DFT results

| Formula | Symmetry | System | Functional | Remark | Result |
|---|---|---|---|---|---|
| Ti₁₂BCSi₄ | P6̄2m, no. 189 | - | PBE+rVV10L | - | density of states N(E) averaged over approximately E_F ± 0.4 eV 0.619 states/eV per atom |
| HfCrN₂ | P6̄, no. 174 | - | DFT-PBEsol | - | density of states N(E) averaged over approximately E_F ± 0.4 eV 0.460 states/eV per atom |
| Nb₇Co₆ | R3̄m, no. 166 | +1% biaxial strain in the (0001) plane | DFT-PBEsol | - | density of states N(E) averaged over approximately E_F ± 0.4 eV 1.058 states/eV per atom; E_strain 3.235 meV per atom; mean in-plane stress (negative in compression) 3.882 GPa |
| Cs₂HgGeBr₆ | P4/mmm, no. 123 | -1% biaxial strain in the (001) plane | DFT-PBEsol | - | density of states N(E) averaged over approximately E_F ± 0.4 eV 0.074 states/eV per atom; E_strain 1.227 meV per atom; mean in-plane stress (negative in compression) -0.607 GPa |
| Ti3C2Ge | P63/mmc | at 4.5 GPa | DFT-PBE | - | density of states N(E) averaged over approximately E_F ± 0.4 eV 0.309 states/eV per atom |
| HfMn₃Fe₃Ge₆ | P2, no. 3 | - | DFT-PBEsol | - | density of states N(E) averaged over approximately E_F ± 0.4 eV 0.688 states/eV per atom; spin polarisation in the vicinity of the Fermi level -25.83 %; maximum local spin moment 1.826 μB |
| HfVSe₄ | P3̄m1, no. 164 | +1% biaxial strain in the (0001) plane | PBE+D3(BJ) | - | density of states N(E) averaged over approximately E_F ± 0.4 eV 0.469 states/eV per atom; spin polarisation in the vicinity of the Fermi level 64.16 %; maximum local spin moment 1.258 μB; E_strain 1.540 meV per atom; mean in-plane stress (negative in compression) 1.126 GPa |
| TiCo₆Ge₆ | P6/mmm, no. 191 | -1% biaxial strain in the (11-20) plane | DFT-PBE | - | density of states N(E) averaged over approximately E_F ± 0.4 eV 0.825 states/eV per atom; E_strain 2.781 meV per atom; mean in-plane stress (negative in compression) -3.784 GPa |
| Mo3ReS5Se3 | Pm | -0.75% biaxial strain in the (001) plane | DFT-PBE | doubtful: the cell may not be fully relaxed | density of states N(E) averaged over approximately E_F ± 0.4 eV 0.275 states/eV per atom |
| W2Ta2Ge3Si5 | Pm | - | DFT-PBE | - | density of states N(E) averaged over approximately E_F ± 0.4 eV 0.247 states/eV per atom |
| CrTi₆C₄Al | P6̄m2, no. 187 | -0.5% biaxial strain in the (0001) plane | DFT-PBE | - | density of states N(E) averaged over approximately E_F ± 0.4 eV 0.443 states/eV per atom; spin polarisation in the vicinity of the Fermi level 6.47 %; maximum local spin moment 2.511 μB; E_strain 0.839 meV per atom; mean in-plane stress (negative in compression) -1.952 GPa |
| Ta₂CN | Pmmm, no. 47 | Pmmm order | revTPSS | - | density of states N(E) averaged over approximately E_F ± 0.4 eV 0.360 states/eV per atom |
| ZrTa6C7 | R-3m | +1.5% biaxial strain in the (0001) plane, other dimensions held | DFT-PBEsol | - | density of states N(E) averaged over approximately E_F ± 0.4 eV 0.304 states/eV per atom; E_strain 11.77 meV per atom; mean in-plane stress (negative in compression) 10.89 GPa |
| Ti₃WGe₈ | Amm2, no. 38 | - | DFT (LDA) | - | density of states N(E) averaged over approximately E_F ± 0.4 eV 0.567 states/eV per atom |
| Na₉Sn₄ | Cmcm, no. 63 | - | DFT-r2SCAN | - | density of states N(E) averaged over approximately E_F ± 0.4 eV 0.277 states/eV per atom |
| FeNiO2 | C2/m | -1% uniaxial strain along [010] | DFT (LDA) | doubtful: the average over energy may be far from the value at the Fermi level itself, and can even change the other way | density of states N(E) averaged over approximately E_F ± 0.4 eV 0.790 states/eV per atom |
| Ti2MoCN2 | P-3m1 | +2.4% uniaxial strain along [1-100], other dimensions held | WC | - | density of states N(E) averaged over approximately E_F ± 0.4 eV 0.420 states/eV per atom |
| Fe₃Ni₃Se₈ | C2/m, no. 12 | -1.5% biaxial strain in the (001) plane | DFT (LDA) | - | density of states N(E) averaged over approximately E_F ± 0.4 eV 0.817 states/eV per atom; spin polarisation in the vicinity of the Fermi level -9.77 %; maximum local spin moment 0.622 μB; E_strain 4.730 meV per atom; mean in-plane stress (negative in compression) -3.416 GPa |
| PbGe11 | P3m1 | - | DFT-r2SCAN | - | density of states N(E) averaged over approximately E_F ± 0.4 eV 0.098 states/eV per atom |
| NbMo₃S₈ | P6̄m2, no. 187 | -0.75% uniaxial strain along [0001] | PBE+D3(BJ) | - | density of states N(E) averaged over approximately E_F ± 0.4 eV 0.189 states/eV per atom |
| Co₂Al₅ | P6₃/mmc, no. 194 | - | LAK | - | density of states N(E) averaged over approximately E_F ± 0.4 eV 0.252 states/eV per atom |
| Pt₇NiGe₄Si₄ | Pm, no. 6 | +1% biaxial strain in the (001) plane | AM05 | - | density of states N(E) averaged over approximately E_F ± 0.4 eV 0.284 states/eV per atom |
| Sc₂FeO₃S | P6̄m2, no. 187 | no spin | MS2 | - | density of states N(E) averaged over approximately E_F ± 0.4 eV 0.621 states/eV per atom |
| SbI₄ | Imma, no. 74 | - | r2SCAN+rVV10 | doubtful | density of states N(E) averaged over approximately E_F ± 0.4 eV 0.680 states/eV per atom |
| Fe₂IrPd | P4/mmm, no. 123 | -1.6% biaxial strain in the (001) plane | RPBE | doubtful: the average over energy may be far from the value at the Fermi level itself, and can even change the other way | density of states N(E) averaged over approximately E_F ± 0.4 eV 0.770 states/eV per atom |
| Fe₂PtPdNi₈ | Pm, no. 6 | -4.5% uniaxial strain along [001] | DFT (LDA) | - | density of states N(E) averaged over approximately E_F ± 0.4 eV 1.136 states/eV per atom; spin polarisation in the vicinity of the Fermi level -51.52 %; maximum local spin moment 2.843 μB |
| ZrTi₂NbSi₈ | Pm, no. 6 | +2% uniaxial strain along [100] | DFT-r2SCAN | - | density of states N(E) averaged over approximately E_F ± 0.4 eV 0.335 states/eV per atom; E_strain 3.945 meV per atom; σ (uniaxial, tension positive) 4.119 GPa |
| thallium monotelluride | I4/mcm, no. 140 | -1% biaxial strain in the (100) plane | DFT-PBEsol | doubtful | density of states N(E) averaged over approximately E_F ± 0.4 eV 0.248 states/eV per atom |
| W | I4/mmm | - | DFT-r2SCAN | - | density of states N(E) averaged over approximately E_F ± 0.4 eV 0.613 states/eV per atom; maximum phonon frequency at Γ (simulation cell) 231.4 1/cm |
| Pt₅Ni₃Si₈ | Pm, no. 6 | at 4.5 GPa | WC | - | density of states N(E) averaged over approximately E_F ± 0.4 eV 0.278 states/eV per atom |
| W₃ReS₄Se₄ | P3m1, no. 156 | +2% biaxial strain in the (0001) plane | rev-vdW-DF2 | - | density of states N(E) averaged over approximately E_F ± 0.4 eV 0.263 states/eV per atom; E_strain 9.237 meV per atom; mean in-plane stress (negative in compression) 3.518 GPa |
| Sc₂Ta₂Al₃GaSi₄ | C2, no. 5 | -1% biaxial strain in the (001) plane | DFT-PBEsol | - | density of states N(E) averaged over approximately E_F ± 0.4 eV 0.653 states/eV per atom |